DFT results

bare α-Al2O3(0001), surface O atom (bonded to 5 Al; 2.2 Å below the adsorbate-free surface's top heavy atom; one of 2 alike) beside reacted HCOOH (split into CHO2 (on Al) and H (on O)), coverage 0.73 per nm² | r2SCAN+rVV10 (remark: other products may be lower) | shortest bond length O-Al 1.87 Å | longest bond length O-Al 2.16 Å